DFT results

bilayer of GaSe-type GaInSe2 (Se-In-Ga-Se from the bottom) on ZrSe2 in AbC BccB stacking, sites labeled bottom to top, uppercase for anions and lowercase for cations, strained to the same lattice parameter by optB86b-vdW (remark: not checked against measurements) -> change in electrostatic potential from the bottom vacuum to the top vacuum 260.4 mV, interlayer shear phonon frequency with the layers treated as rigid 11.0 1/cm, interlayer breathing frequency ωLB in the rigid-layer model 27.8 1/cm
ZnBr2 (CdI2 type) on SnS2 as a parallel bilayer in the eclipsed AbC AbC stacking, sites labeled bottom to top, uppercase for anions and lowercase for cations, strained to the same lattice parameter by HSE06-D3(BJ) on r2SCAN+rVV10 geometries (remark: not checked against measurements) -> change in electrostatic potential from the bottom vacuum to the top vacuum 80.9 mV
SnSSe (S-Sn-Se from the bottom) on ZrS2 bilayer midway between AbC AbC and AbC BcA stacking, sites labeled bottom to top, uppercase for anions and lowercase for cations, strained to the same lattice parameter by optB86b-vdW (remark: not checked against measurements) -> change in electrostatic potential from the bottom vacuum to the top vacuum 308.8 mV
bilayer of GaSe-type Ga2SSe (Se-Ga-Ga-S from the bottom) on ZrS2 midway between AbC AbbA and AbC BccB stacking, sites labeled bottom to top, uppercase for anions and lowercase for cations, strained to the same lattice parameter by rev-vdW-DF2 (remark: not checked against measurements) -> change in electrostatic potential from the bottom vacuum to the top vacuum -145.3 mV